ZnSn3O4 (space group P4mm); LAK; hole mass (harmonic mean over directions): 0.784 m_e
YAl₄BN₆ (space group P3m1, #156); AM05; hole mass (harmonic mean over directions): 0.739 m_e
GaAl₂B₂As₅ (space group Imm2, #44), -2% uniaxial strain along [100]; r2SCAN; hole mass (harmonic mean over directions): 0.249 m_e; energy relative to the unstrained cell: 3.951 meV/atom; uniaxial stress, positive in tension: -3.409 GPa
TiO₂-II, -0.8% uniaxial strain along [001]; PBEsol; hole mass (harmonic mean over directions): 1.512 m_e; energy relative to the unstrained cell: 0.588 meV/atom; uniaxial stress, positive in tension: -2.073 GPa [expt.: unstrained TiO2 (anatase, I41/amd): hole mass = 0.8 m_e]
Ge2SbS2I3 (space group Cmcm), at 2 GPa; PBEsol (remark: doubtful); hole mass (harmonic mean over directions): 0.856 m_e
Pb2ZrTiO6 (space group R3m), -3% uniaxial strain along [0001]; PBEsol; hole mass (harmonic mean over directions): 0.556 m_e; energy relative to the unstrained cell: 6.697 meV/atom; uniaxial stress, positive in tension: -5.147 GPa
K2TaNbO6 (space group Pmm2); PBE (remark: doubtful: the cell's symmetry or starting geometry may have kept it from a lower structure); hole mass (harmonic mean over directions): 1.545 m_e
ordered Si₀.₅Ge₀.₅O₂ (space group P2₁/c, #14), +1.5% biaxial strain in the (001) plane; PBEsol; hole mass (harmonic mean over directions): 1.294 m_e
PF₅ (space group P6₃/mmc, #194); r2SCAN (remark: doubtful); hole mass (harmonic mean over directions): 8.135 m_e
SnCdSi₂O₆ (space group C2/c, #15); LDA; hole mass (harmonic mean over directions): 1.310 m_e
ordered Cd₀.₂₅Zn₀.₇₅O (space group Cm, #8), +2% uniaxial strain along [100], other dimensions held; GLLB-SC; hole mass (harmonic mean over directions): 0.604 m_e
ordered PbS₀.₂₅Se₀.₅Te₀.₂₅ (space group C2/m, #12); PBE (remark: doubtful); hole mass (harmonic mean over directions): 0.117 m_e
SbPN2Cl4 (space group Cm); LDA (remark: doubtful); hole mass (harmonic mean over directions): 3.446 m_e
Mg3SSe2 (space group I-4m2); PBEsol (remark: doubtful); hole mass (harmonic mean over directions): 0.589 m_e
La2GaAlO6 (space group P4/mcc); PBE+D3(BJ); hole mass (harmonic mean over directions): 1.138 m_e
ordered Mg₀.₈Cd₀.₂O (space group Immm, #71); PBE+D3; hole mass (harmonic mean over directions): 1.803 m_e
K2ZrO3 (space group Pnma); GLLB-SC; hole mass (harmonic mean over directions): 3.066 m_e
MoAsF (space group R3m, #160); PBE+D3(BJ) (remark: doubtful); hole mass (harmonic mean over directions): 1.778 m_e
cubic SrTiO3 (space group Pm-3m); LDA (remark: doubtful); hole mass (harmonic mean over directions): 1.091 m_e
ordered Hf₀.₂₅Zr₀.₇₅O₂ (space group Pmm2, #25), +2.4% biaxial strain in the (100) plane, other dimensions held; r2SCAN (remark: doubtful); hole mass (harmonic mean over directions): 1.507 m_e
HfZrO4 (space group P21/m); PBEsol (remark: doubtful); hole mass (harmonic mean over directions): 1.413 m_e
Al₇Ga₂P₃As₆ (space group Cm, #8); PBEsol; hole mass (harmonic mean over directions): 0.236 m_e
B1 RbH, +0.75% biaxial strain in the (001) plane; r2SCAN; hole mass (harmonic mean over directions): 0.937 m_e
willemite-II Si₃N₄, +1.5% uniaxial strain along [111]; GLLB-SC (remark: doubtful); hole mass (harmonic mean over directions): 1.477 m_e